We ran ωB97M-V//ωB97X-D3(BJ) on Br loss from NbOBr₃⁺ to give NbOBr₂⁺ in the gas phase (remark: not checked against measurements) and found that its 0 K dissociation energy is 1.53 eV.